Simulation summary

CuAu3 [Pm-3m] by RPBE + Boltzmann transport with electron-phonon scattering (remark: the same calculation in r2SCAN missed its lab check) => phonon-limited resistivity at 295 K 5.21 μΩ cm, electron mean free path at 295 K, as ρλ over the phonon-limited resistivity 19.8 nm
bare Co(0001), Mo(C6H6)2 adsorbed, 0.84 nm² cell by optB88-vdW//r2SCAN+rVV10 (remark: not checked against measurements; a structure isn't fully relaxed; crowded by its periodic images; the adsorbed molecule has a nearly broken bond) => molecular adsorption energy (negative if bound) -2.08 eV